a-InGaZnO4 (cooling rate 270 K/ps), O atom (bonded to 2 In and 1 Zn; 3.24 Å from the defect) at interstitial H (charge -1; as H on metal; nearest metals Zn at 1.6 Å, In at 2.1 Å, Ga at 2.3 Å, Ga at 2.9 Å and Ga at 3.0 Å) | LAK on r²SCAN geometries (remark: such values missed their lab check; a learned potential made the glass; usually not the lowest form at this charge) | ¹⁷O quadrupole coupling C_Q (eQV_zz/h) 4.34 MHz